Simulation summary

Within binary-encounter-Bethe (BEB) theory on Hartree-Fock orbitals with an ωB97M-V threshold, gaseous PHMe2 (name: dimethylphosphine) (remark: not checked against measurements) is found to have a maximum total EI cross section of 9.95 Å² and an electron kinetic energy at the ionisation cross-section peak (E_peak) of 68 eV.